DFT-PBE run on (11-20) GaAlAsBi surface in R3m, 8.6 Å thick film finished: electron affinity = 3.93 eV
PBE+D3 run on BiSbSeTe2 in R3m, 2D sheet, 2 ML (remark: doubtful) finished: electron affinity = 4.54 eV